Calculated properties

crystal	system	theory	remark	result
gaseous NbCl4(NEtMe)	name: tetrachloro(ethylmethylamido)niobium	r²SCAN-D4//ωB97X-D3(BJ)	not checked against measurements; the ion is at best metastable	adiabatic ionization energy 8.12 eV
gaseous Rh(NMe2)2	name: bis(dimethylamido)rhodium	CCSD(T)//ωB97X-D3(BJ)	not checked against measurements; a ground state's spin is unsure	adiabatic ionization energy 6.87 eV; anion vertical detachment energy 1.14 eV